DFT results

triclinic C12H9ClN4OS (P-1) / r2SCAN+rVV10 / calculated bandgap energy 2.2 eV